Task: estimate the CCSD(T)//ωB97X-D3(BJ) result for the gas-phase dissociative ionization e⁻ + MoO2EtCl → MoO2Cl + C2H5⁺ + 2 e⁻ (remark: not checked against measurements; some of this molecule's thresholds have a large triples correction).
Answer: thermochemical threshold energy at 0 K 10.97 eV

Q: What does ωB97M-V//ωB97X-D3(BJ) give for the gas-phase dissociative electron attachment e⁻ + Ru(allyl)Br(CO)2 → Ru(allyl)Br(CO)⁻ + CO (remark: not checked against measurements)?
A: The thermochemical threshold energy at 0 K is -0.69 eV.

Q: What does CCSD(T)//ωB97X-D3(BJ) give for the gas-phase dissociative electron attachment e⁻ + TaCl2(OEt) → TaCl2 + OEt⁻ (remark: not checked against measurements; a ground state's spin is unsure)?
A: The thermochemical threshold energy at 0 K is 3.55 eV.

Task: estimate the ωB97M-V//ωB97X-D3(BJ) result for the SiCl + rearranged SiH$_3$O⁺ + 2e⁻ channel in the electron ionization of gas-phase SiCl(OSiH$_3$) (remark: not checked against measurements).
Answer: thermochemical threshold energy at 0 K 11.65 eV

Task: estimate the ωB97M-V//ωB97X-D3(BJ) result for the gas-phase electron-impact dissociative ionization RuH(CO) + e⁻ → H⁺ + Ru(CO) + 2e⁻ (remark: not checked against measurements).
Answer: thermochemical threshold energy at 0 K 16.25 eV

Q: What does B2GP-PLYP-D3(BJ)//ωB97X-D3(BJ) give for the reaction RhH(CO)$_4$(g) + e⁻ → Rh(CO)$_4$⁺(g) + H⁻(g) + e⁻ (remark: not checked against measurements)?
A: The thermochemical threshold energy at 0 K is 9.11 eV.

Q: What does B2GP-PLYP-D3(BJ)//ωB97X-D3(BJ) give for the gas-phase dissociative ionization e⁻ + SnMe3(NSi2H6) → SnMe3 + NSi2H6⁺ (rearranged) + 2 e⁻ (remark: not checked against measurements)?
A: The thermochemical threshold energy at 0 K is 9.58 eV.

Task: estimate the PBE0-D3(BJ)//ωB97X-D3(BJ) result for the gas-phase electron-impact dissociative ionization ZrClBr + e⁻ → Cl⁺ + ZrBr + 2e⁻ (remark: not checked against measurements; a ground state's spin is unsure).
Answer: thermochemical threshold energy at 0 K 18.23 eV

Task: estimate the r2SCAN-D4//ωB97X-D3(BJ) result for the gas-phase ion-pair formation e⁻ + SeH(tBu) → Se(tBu)⁺ + H⁻ + e⁻ (remark: not checked against measurements).
Answer: thermochemical threshold energy at 0 K 10.82 eV

Task: estimate the B2GP-PLYP-D3(BJ)//ωB97X-D3(BJ) result for the gas-phase dissociative ionization e⁻ + Mo(NtBu)Cl2 → Mo(NtBu)Cl + Cl⁺ + 2 e⁻ (remark: not checked against measurements).
Answer: thermochemical threshold energy at 0 K 17.19 eV

Q: What does CCSD(T)//ωB97X-D3(BJ) give for the electron-attachment-induced fragmentation of vapor-phase ScCl$_2$(NCO) into ScCl(NCO)⁻ and neutral Cl (remark: not checked against measurements; spin-contaminated)?
A: The thermochemical threshold energy at 0 K is 3.63 eV.

Task: estimate the ωB97M-V//ωB97X-D3(BJ) result for the gas-phase electron-impact dissociative ionization SiCl(NH$_3$) + e⁻ → Cl⁺ + Si(NH$_3$) + 2e⁻ (remark: not checked against measurements).
Answer: thermochemical threshold energy at 0 K 17.39 eV

Q: What does ωB97M-V//ωB97X-D3(BJ) give for the gas-phase dissociative ionization e⁻ + AlH(iBu) → Al(iBu) + H⁺ + 2 e⁻ (remark: not checked against measurements)?
A: The thermochemical threshold energy at 0 K is 15.36 eV.

Task: estimate the r2SCAN-D4//ωB97X-D3(BJ) result for the gas-phase dissociative ionization e⁻ + BuPO3H2 → CH3CH2CH2CH2P(O)OH + OH⁺ + 2 e⁻ (parent molecule: butylphosphonic acid) (remark: not checked against measurements).
Answer: thermochemical threshold energy at 0 K 17.84 eV

Q: What does PBE0-D3(BJ)//ωB97X-D3(BJ) give for the reaction MoSF$_2$(g) + e⁻ → MoSF⁺(g) + F⁻(g) + e⁻ (remark: not checked against measurements)?
A: The thermochemical threshold energy at 0 K is 10.48 eV.

Q: What does r2SCAN-D4//ωB97X-D3(BJ) give for dissociative ionization of gaseous C$_2$H$_5$I by electron impact to give CH$_2$I + CH$_3$⁺ + 2 e⁻ (parent molecule: iodoethane)?
A: The thermochemical threshold energy at 0 K is 13.59 eV.

Task: estimate the r2SCAN-D4//ωB97X-D3(BJ) result for the reaction Hf(SH)$_3$(g) + e⁻ → Hf(SH)$_2$(g) + SH⁻(g) (remark: not checked against measurements).
Answer: thermochemical threshold energy at 0 K 1.92 eV

Task: estimate the PBE0-D3(BJ)//ωB97X-D3(BJ) result for the gas-phase dissociative ionization e⁻ + GaMe(OH) → GaMe⁺ + OH + 2 e⁻ (remark: not checked against measurements).
Answer: thermochemical threshold energy at 0 K 10.61 eV

Q: What does PBE0-D3(BJ)//ωB97X-D3(BJ) give for the gas-phase dissociative electron attachment e⁻ + MgClI → MgCl⁻ + I (remark: not checked against measurements)?
A: The thermochemical threshold energy at 0 K is 1.82 eV.

Q: What does PBE0-D3(BJ)//ωB97X-D3(BJ) give for the gas-phase dissociative ionization e⁻ + RuCpCl(CO)2 → RuCl(CO)2 + Cp⁺ + 2 e⁻ (remark: not checked against measurements)?
A: The thermochemical threshold energy at 0 K is 11.57 eV.

Task: estimate the CCSD(T)//ωB97X-D3(BJ) result for the gas-phase electron-impact dissociative ionization e + CF$_3$CH=CHF → CHFCHCF$_2$⁺ + F + 2e (parent molecule: (E)-1,3,3,3-tetrafluoropropene).
Answer: thermochemical threshold energy at 0 K 12.64 eV

Q: What does PBE0-D3(BJ)//ωB97X-D3(BJ) give for O⁻ formation from gas-phase AsO by electron attachment with loss of atomic As (remark: not checked against measurements)?
A: The thermochemical threshold energy at 0 K is 3.36 eV.

Q: What does CCSD(T)//ωB97X-D3(BJ) give for the gas-phase electron-impact dissociative ionization e + GaH$_2$(NH$_2$) → GaH(NH$_2$)⁺ + H + 2e (remark: not checked against measurements)?
A: The thermochemical threshold energy at 0 K is 10.32 eV.

Task: estimate the ωB97M-V//ωB97X-D3(BJ) result for the gas-phase dissociative ionization e⁻ + BH3(NH3) → BH3⁺ + NH3 + 2 e⁻ (remark: not checked against measurements).
Answer: thermochemical threshold energy at 0 K 13.01 eV

Q: What does B2GP-PLYP-D3(BJ)//ωB97X-D3(BJ) give for the reaction Al(CF$_3$)Cl(g) + e⁻ → AlCl(g) + CF$_3$⁻(g) (remark: not checked against measurements)?
A: The thermochemical threshold energy at 0 K is -0.41 eV.

Q: What does CCSD(T)//ωB97X-D3(BJ) give for the gas-phase dissociative ionization e⁻ + Mo(O)EtCl → Mo(O)Et + Cl⁺ + 2 e⁻ (remark: not checked against measurements; some of this molecule's thresholds have a large triples correction; a ground state's spin is unsure)?
A: The thermochemical threshold energy at 0 K is 17.61 eV.

Q: What does B2GP-PLYP-D3(BJ)//ωB97X-D3(BJ) give for the gas-phase ion-pair formation e⁻ + ZrCpCl3 → ZrCpCl2⁺ + Cl⁻ + e⁻ (remark: not checked against measurements)?
A: The thermochemical threshold energy at 0 K is 8.14 eV.

Task: estimate the CCSD(T)//ωB97X-D3(BJ) result for the gas-phase dissociative ionization e⁻ + tBuBr → CH3CBr(CH2)CH3⁺ (rearranged) + H + 2 e⁻ (parent molecule: tert-butyl bromide).
Answer: thermochemical threshold energy at 0 K 11.19 eV

Task: estimate the B2GP-PLYP-D3(BJ)//ωB97X-D3(BJ) result for the capture of a free electron by vapor-phase Ru(NH$_2$)$_2$ with dissociation to Ru(NH$_2$)⁻ + NH$_2$ (remark: not checked against measurements; a ground state's spin is unsure).
Answer: thermochemical threshold energy at 0 K 2.48 eV

Q: What does ωB97M-V//ωB97X-D3(BJ) give for the gas-phase dissociative electron attachment e⁻ + SnMe3I → SnMe2I⁻ + CH3 (remark: not checked against measurements)?
A: The thermochemical threshold energy at 0 K is 0.45 eV.

Task: estimate the B2GP-PLYP-D3(BJ)//ωB97X-D3(BJ) result for the gas-phase dissociative electron attachment e⁻ + SnMe3(vinyl) → SnMe3⁻ + C2H3 (remark: not checked against measurements).
Answer: thermochemical threshold energy at 0 K 1.76 eV

Task: estimate the B2GP-PLYP-D3(BJ)//ωB97X-D3(BJ) result for the gas-phase dissociative ionization e⁻ + Mo(NtBu)2F2 → Mo(NtBu)2F + F⁺ + 2 e⁻ (remark: not checked against measurements).
Answer: thermochemical threshold energy at 0 K 23.06 eV